Calculated properties

optB88-vdW gives V6AlSn (Pm-3) (remark: doubtful: it includes the strain energy of another functional's geometry) an energy of mixing from V3Sn and V3Al in the Pm-3n structure of 4.375 meV/atom.